Simulation summary

Crystal & Space group & Case & Theory & Interatomic distance of the most elongated Ta-O neighbor pair at 12.5% strain in tension [angstrom] \\
\hline
lithium tantalate & R3c, #161 & LiNbO$_{3}$-type crystal, [0001] tensile test, cell otherwise free to relax & r2SCAN meta-GGA & 2.222 \\